Calculated properties

## O adatom on Mo(110) precovered with 16.9 Si atoms per nm², surface cell area 1.12 nm²
rev-vdW-DF2 results
remark: the surface itself rearranges; the layer rearranges into a higher form than its reference, and a lower one may exist
sum of net atomic Bader charges over the adsorbate: -1.61 e
work function change upon adsorption, ΔΦ: 0.12 eV
highest harmonic vibrational frequency of the adsorbate: 635 cm^-1

## C adatom on Ru(10-15) precovered with 14.8 O atoms per nm², surface cell area 1.35 nm²
rev-vdW-DF2 results
remark: the surface itself rearranges; the layer rearranges into a higher form than its reference, and a lower one may exist; the search may have missed a lower arrangement of the layer
sum of net atomic Bader charges over the adsorbate: -0.69 e
work function change upon adsorption, ΔΦ: -0.33 eV
highest harmonic vibrational frequency of the adsorbate: 619 cm^-1

## Ta(NtBu)(NEtMe)3 adsorbed on α-cristobalite SiO2(101) with 4.9 single silanols per nm², intact molecule, surface coverage 0.61 nm^-2
r2SCAN+rVV10 results
adsorbate charge state from Bader charge analysis (net charge, electron gain negative): 0.11 e
change in vacuum level on adsorption: -0.57 eV